Simulation summary

freestanding (101)-oriented tetragonal ZrO₂ (P42/nmc) thin film with a thickness of 2 cation layers, planes indexed using lattice constants 3.6, 3.6, 5.2 Å, after adsorption of 4 H₂O on each face of the 45 Å² cell / r²SCAN+rVV10 (remark: not checked against measurements) / σ_surf along the 7.19 Å cell vector (tension-positive convention): -1.01 N/m / surface stress σ_s perpendicular to the 7.19 Å cell vector (negative if compressive): 1.18 N/m / absolute off-diagonal component of the surface stress tensor, with one axis along the 7.19 Å cell edge: 0.00 N/m